Cu2HgGeSe2Te2 [C2]; SG4; calculated Eg 0.0 eV